{"compound": "bare Si(001)-2×1", "system": "band of the antisymmetric Ge-H stretch of GeH2 bonded to two Ge (mixed with the antisymmetric Ge-H stretch of GeH2 bonded to Ge; one mode per cell) at the reacting site after the step Ge2H6(g) → Ge2H5* + H* (at the two atoms of one dimer (bare Si and bare Ge)), in-plane cell area of 2.4 nm²", "method": "rev-vdW-DF2", "remark": "the product may have lower forms", "harmonic frequency ω [cm-1]": 2053}
{"compound": "alpha-cristobalite SiO2 (101) surface carrying 4.9 × 10¹⁴ single silanols/cm²", "system": "band of the antisymmetric C-H stretch of CH3 bonded to Ga (4 modes per cell) at the reacting site after the step Hf-O-H* + GaMe3 → Hf-O-GaMe2* + CH4 (earlier: HfCl4 binds at O-H and loses Cl as HCl, then H2O replaces the grafted group's Cl with OH, releasing HCl (three times)), in-plane cell area of 1.6 nm²", "method": "rev-vdW-DF2", "remark": "such values missed their lab check in r2SCAN+rVV10; the product may have lower forms", "intensity-weighted band center in the harmonic approximation [cm-1]": 3029}
{"compound": "bare Ir(111)", "system": "band of the skeletal bend at CH bonded to two C, Ir and Pt (the higher in wavenumber of 2 such; one mode per cell) at the reacting site after the step Pt(MeCp)Me3 → C9H15Pt* + H* (Pt(MeCp)Me3 dissociates at a C-H bond of the ring's methyl), 1.0 nm² cell", "method": "GGA-PBEsol", "remark": "such values missed their lab check in r2SCAN+rVV10; the product may have lower forms", "harmonic frequency ω [cm-1]": 871}
{"compound": "amorphous InGaZnO4 slab bearing 6.9 OH per square nanometer of surface", "system": "band of the symmetric C-H stretch of CH3 bonded to Al (one mode per cell) at the reacting site after the step O-H* + O-AlMe2* → (O)2AlMe* + CH4 (earlier: AlMe3 monomer binds at O-H and loses Me as CH4), in-plane cell area of 1.2 nm²", "method": "r²SCAN+rVV10", "remark": "such values missed their lab check in r2SCAN+rVV10; one small patch, and a learned potential made the glass; noisy force constants; the product may have lower forms", "harmonic frequency ω [cm-1]": 3006, "anharmonic frequency (Morse estimate) [cm-1]": 2878, "harmonic frequency with H replaced by D [cm-1]": 2159}
{"compound": "2H-tungsten disulfide", "space_group": "P6_3/mmc", "system": "N-for-S substitution (N_S), 2H polytype, at the measured lattice, charge 0, C3v symmetry, local vibrational mode: the 3rd highest of 3, mostly of atoms other than the defect's N, in a phonon gap", "method": "RPBE", "remark": "its lab check passed, but had no case like this", "harmonic frequency ω [cm-1]": 194}
{"compound": "bare Ru(0001)", "system": "band of the bend of CH bonded to two C and Ru (mixed with the C-C stretch of CH bonded to two C and Ru; C-C stretch of CH bonded to two C; the 4th highest in wavenumber of 6 such; 2 modes per cell) at the reacting site before the step C5H5* + H* → CpH (earlier: CpH dissociates at a bond to H), 1.0 nm² cell", "method": "rev-vdW-DF2", "remark": "such values missed their lab check in r2SCAN+rVV10", "intensity-weighted band center in the harmonic approximation [cm-1]": 932}
{"compound": "amorphous HfO2 slab bearing 6.7 OH per square nanometer of surface", "system": "band of the symmetric Hf-O stretch of OH bonded to two Hf (mixed with the Hf-O stretch of OH bonded to Hf; one mode per cell) at the reacting site before the step O-H* + HfCl4 → O-HfCl3* + HCl, in-plane cell area of 1.2 nm²", "method": "rev-vdW-DF2", "remark": "such values missed their lab check in r2SCAN+rVV10; one small patch, and a learned potential made the glass; less sure, as it couples to atoms that were held", "harmonic frequency ω [cm-1]": 502}
{"compound": "ZB indium phosphide", "system": "vacancy–N complex (V_P–N_P), charge +1, C1 symmetry, local vibrational mode: the 2nd highest of 3", "method": "RPBE at r²SCAN's lattice", "remark": "the structure may be metastable in r2SCAN", "harmonic wavenumber for a supercell of 64 lattice sites with single-k-point sampling [cm-1]": 421}